Calculated properties

According to r²SCAN, the Hf_Si–Si_N center in beta-silicon nitride (charge +3, Cs symmetry) (remark: further local modes may be missing) has a bond length Si-N (the shortest at the defect) of 1.661 Å and a net spin moment of 0 μB. According to r2SCAN+rVV10, a Si atom (bonded to N and 3 C; one of 2 alike) of gaseous hexamethyldisilazane (SiMe3(NHSiMe3)) (isolated molecule) has a bond length Si-N of 1.73 Å and a bond length Si-C of 1.87 Å. At the r2SCAN+rVV10 level, a Si atom (bonded to N and 3 C; one of 2 alike) of intact adsorbed SiMe3(NHSiMe3) on bare amorphous InGaZnO4 (coverage 0.86 per nm²) (remark: one small patch, and a learned potential made the glass; a bond of the surface opens) shows a bond length Si-N of 1.84 Å, a shortest bond length Si-C of 1.85 Å, a longest bond length Si-C of 1.86 Å and a height above the adsorbate-free surface's top heavy atom of 0.6 Å. At the r2SCAN+rVV10 level, a Si atom (in a molecule with no bond to the surface; bonded to N and 3 C) of intact adsorbed SiMe3(NMe2) on (101) surface of α-cristobalite SiO2 with a single-silanol density of 4.9 nm⁻² (coverage 0.61 per nm²) shows a bond length Si-N of 1.78 Å, a shortest bond length Si-C of 1.86 Å, a longest bond length Si-C of 1.87 Å and a height above the adsorbate-free surface's top heavy atom of 2.3 Å. At the r2SCAN+rVV10 level, a Si atom (in C6H14NSi; bonded to N, and to 3 Ir of the surface) of reacted SiH3(NiPr2) (split into C6H14NSi (on Ir) and 3 × H (on Ir)) on adsorbate-free Ir(111) (coverage 0.98 per nm²) (remark: other products may be lower) shows a bond length Si-N of 1.68 Å, a shortest bond length Si-Ir (to the surface) of 2.29 Å, a longest bond length Si-Ir (to the surface) of 2.35 Å and a height above the adsorbate-free surface's top heavy atom of 1.8 Å. At the r2SCAN+rVV10 level, a Si atom (in C4H12NSi; bonded to N and 2 C, and to O of the surface) of the adsorbed product of the step O-H* + SiMe2(NMe2)2 → O-SiMe2(NMe2)* + HNMe2 on hydroxyl-covered monoclinic HfO2(-111) with OH densities of 2.3 nm⁻² (terminal) and 2.3 nm⁻² (bridging) (coverage 0.76 per nm²) (remark: the product may have lower forms) shows a bond length Si-N of 1.82 Å, a bond length Si-C of 1.87 Å, a bond length Si-O (to the surface) of 1.62 Å and a height above the adsorbate-free surface's top heavy atom of 1.1 Å.